According to GGA-PBEsol, tetragonal Hf4FeZn (space group P4/mmm) has a density of states within about 0.4 eV of the Fermi level of 0.798 states/eV per atom, a shear modulus (Hill average) of 59.72 GPa, a Young's modulus (Hill average) of 155.7 GPa, an elastic constant C11 of 236.4 GPa, an elastic constant C12 of 71.39 GPa and an elastic constant C13 of 103.0 GPa.
According to WC, monoclinic Fe7Pt3Ni2 (space group P2/m) has a density of states within about 0.4 eV of the Fermi level of 0.877 states/eV per atom, a spin polarisation near the Fermi level of -44.06 % and a largest spin moment on one atom of 2.778 μB.